r2SCAN meta-GGA gives Sr$_2$Sc$_2$O$_5$ (#12) a ρ$_{calc}$ of 4.55 g cm⁻³, a decomposition energy ΔE$_d$ (compound minus competing phases) of 86 meV per atom and a cohesive energy of 6.27 eV/atom.